BeCd$_{3}$S$_{4}$ [P-43m] | DFT-PBEsol | V/N 22 Å^3/atom
Ca$_{2}$BiPO$_{6}$ [Cmc2$_{1}$] | MACE-MPA-0 (machine-learned potential) | V/N 15 Å^3/atom
La5As4Sb [I4/mmm], +1.5% biaxial strain in the (001) plane | PET-OMat-S (machine-learned potential) | V/N 32 Å^3/atom
ScPd$_{3}$B [Pm-3m] | DFT-PBEsol | V/N 15 Å^3/atom
Y$_{2}$Co$_{6}$Al$_{3}$B [P-6m2] | DFT-r2SCAN (remark: doubtful) | V/N 14 Å^3/atom
ZrNi2Si5 [I4/mmm] | MACE-MPA-0 (machine-learned potential) | V/N 14 Å^3/atom
ScRh$_{4}$In$_{3}$ [Pmmm] | PET-OMat-S (machine-learned potential) | V/N 17 Å^3/atom
In$_{4}$Ga$_{2}$AlAs$_{7}$ [C2], -1.6% biaxial strain in the (001) plane | DFT-PBEsol | V/N 25 Å^3/atom